Calculated properties

vacancy-mediated diffusion of substitutional Sn paired with a vacancy on the Ni sublattice along the Σ3 (112)[1-10] symmetric tilt boundary of CsCl-type NiAl / DFT-PBEsol (remark: not checked against measurements) / defect segregation energy with respect to bulk NiAl (negative = bound): -1.31 eV
diffusion of the interstitial N along the coincidence interface of NiAl(110) with two sheets of graphene, graphene strained by 0.8% and -1.2% to fit a 9:20 surface-cell match at 30° rotation / r²SCAN+rVV10 (remark: the same calculation in r2SCAN missed its lab check; an idealized interface) / defect segregation energy with respect to bulk NiAl (negative = bound): -1.82 eV